Compound, System, Method, Result
isolated system of one neutral fluorine atom and one neutral hafnium atom, lowest of the calculated electronic states, scalar-relativistic r²SCAN, HOMO energy at 1.1 Å -3.55 eV; HOMO energy at 1.2 Å -3.33 eV; HOMO energy at 1.3 Å -3.31 eV; HOMO energy at 1.4 Å -3.40 eV; HOMO energy at 1.5 Å -3.56 eV; HOMO energy at 1.6 Å -3.75 eV
an isolated pair of neutral Na and Sb atoms, lowest electronic state found, scalar-relativistic r²SCAN, HOMO energy at 0.5 Å -5.07 eV; HOMO energy at 0.6 Å -4.92 eV; HOMO energy at 0.7 Å -5.14 eV; HOMO energy at 0.8 Å -5.35 eV; HOMO energy at 0.9 Å -5.65 eV; HOMO energy at 1 Å -5.19 eV
isolated system of one neutral oxygen atom and one neutral zinc atom, lowest of the calculated electronic states, scalar-relativistic r²SCAN, HOMO energy at 0.9 Å -6.85 eV; HOMO energy at 1 Å -7.09 eV; HOMO energy at 1.1 Å -7.34 eV; HOMO energy at 1.2 Å -7.18 eV; HOMO energy at 1.3 Å -6.91 eV; HOMO energy at 1.4 Å -6.65 eV
isolated system of one neutral potassium atom and one neutral iodine atom, lowest of the calculated electronic states, scalar-relativistic r²SCAN, HOMO energy at 0.25 Å -3.24 eV; HOMO energy at 0.3 Å -3.84 eV; HOMO energy at 0.35 Å -4.07 eV; HOMO energy at 0.4 Å -4.27 eV; HOMO energy at 0.45 Å -4.16 eV; HOMO energy at 0.5 Å -3.56 eV
isolated system of one neutral sodium atom and one neutral strontium atom, lowest of the calculated electronic states, scalar-relativistic r²SCAN, HOMO energy at 1.1 Å -2.64 eV; HOMO energy at 1.2 Å -2.26 eV; HOMO energy at 1.3 Å -2.02 eV; HOMO energy at 1.4 Å -2.37 eV; HOMO energy at 1.5 Å -2.36 eV; HOMO energy at 1.6 Å -2.39 eV
isolated system of one neutral technetium atom and one neutral hafnium atom, lowest of the calculated electronic states, scalar-relativistic r²SCAN, HOMO energy at 0.35 Å -4.62 eV; HOMO energy at 0.4 Å -2.79 eV; HOMO energy at 0.45 Å -2.91 eV; HOMO energy at 0.5 Å -2.02 eV; HOMO energy at 0.6 Å -1.89 eV; HOMO energy at 0.7 Å -2.14 eV
isolated system of one neutral strontium atom and one neutral yttrium atom, lowest of the calculated electronic states, scalar-relativistic r²SCAN, HOMO energy at 1.3 Å -3.40 eV; HOMO energy at 1.4 Å -3.22 eV; HOMO energy at 1.5 Å -3.17 eV; HOMO energy at 1.6 Å -2.96 eV; HOMO energy at 1.8 Å -2.43 eV; HOMO energy at 2 Å -2.26 eV
isolated system of one neutral molybdenum atom and one neutral tellurium atom, lowest of the calculated electronic states, scalar-relativistic r²SCAN, HOMO energy at 0.8 Å -4.14 eV; HOMO energy at 0.9 Å -4.14 eV; HOMO energy at 1 Å -3.86 eV; HOMO energy at 1.1 Å -3.91 eV; HOMO energy at 1.2 Å -3.98 eV; HOMO energy at 1.3 Å -3.92 eV
isolated system of one neutral technetium atom and one neutral ruthenium atom, lowest of the calculated electronic states, scalar-relativistic r²SCAN, HOMO energy at 0.7 Å -4.15 eV; HOMO energy at 0.8 Å -3.72 eV; HOMO energy at 0.9 Å -4.20 eV; HOMO energy at 1 Å -3.80 eV; HOMO energy at 1.1 Å -3.64 eV; HOMO energy at 1.2 Å -3.69 eV
isolated system of one neutral aluminum atom and one neutral strontium atom, lowest of the calculated electronic states, scalar-relativistic r²SCAN, HOMO energy at 0.2 Å -2.74 eV; HOMO energy at 0.25 Å -5.06 eV; HOMO energy at 0.3 Å -5.02 eV; HOMO energy at 0.35 Å -4.52 eV; HOMO energy at 0.4 Å -3.41 eV; HOMO energy at 0.45 Å -2.68 eV
isolated system of one neutral strontium atom and one neutral lanthanum atom, lowest of the calculated electronic states, scalar-relativistic r²SCAN, HOMO energy at 0.8 Å -2.65 eV; HOMO energy at 0.9 Å -3.00 eV; HOMO energy at 1 Å -3.23 eV; HOMO energy at 1.1 Å -3.56 eV; HOMO energy at 1.2 Å -3.20 eV; HOMO energy at 1.3 Å -3.77 eV
isolated system of one neutral helium atom and one neutral lutetium atom, lowest of the calculated electronic states, scalar-relativistic r²SCAN, HOMO energy at 0.1 Å -4.25 eV; HOMO energy at 0.125 Å -4.25 eV; HOMO energy at 0.15 Å -4.23 eV; HOMO energy at 0.2 Å -4.22 eV; HOMO energy at 0.25 Å -4.27 eV; HOMO energy at 0.3 Å -4.37 eV
isolated system of one neutral oxygen atom and one neutral antimony atom, lowest of the calculated electronic states, scalar-relativistic r²SCAN, HOMO energy at 1.1 Å -3.62 eV; HOMO energy at 1.2 Å -3.63 eV; HOMO energy at 1.3 Å -3.76 eV; HOMO energy at 1.4 Å -3.94 eV; HOMO energy at 1.5 Å -4.16 eV; HOMO energy at 1.6 Å -4.39 eV
isolated system of one neutral zinc atom and one neutral krypton atom, lowest of the calculated electronic states, scalar-relativistic r²SCAN, HOMO energy at 0.6 Å -2.77 eV; HOMO energy at 0.7 Å -2.82 eV; HOMO energy at 0.8 Å -3.04 eV; HOMO energy at 0.9 Å -3.32 eV; HOMO energy at 1 Å -3.50 eV; HOMO energy at 1.1 Å -3.60 eV
Ca + Ca system (two neutral atoms in free space), lowest of the calculated electronic states, scalar-relativistic r²SCAN, HOMO energy at 0.2 Å -5.49 eV; HOMO energy at 0.25 Å -3.78 eV; HOMO energy at 0.3 Å -3.94 eV; HOMO energy at 0.35 Å -3.30 eV; HOMO energy at 0.4 Å -3.20 eV; HOMO energy at 0.45 Å -3.99 eV
an isolated pair of neutral B and K atoms, lowest electronic state found, scalar-relativistic r²SCAN, HOMO energy at 0.07 Å -3.57 eV; HOMO energy at 0.1 Å -3.42 eV; HOMO energy at 0.125 Å -3.38 eV; HOMO energy at 0.15 Å -3.41 eV; HOMO energy at 0.2 Å -3.45 eV; HOMO energy at 0.25 Å -2.51 eV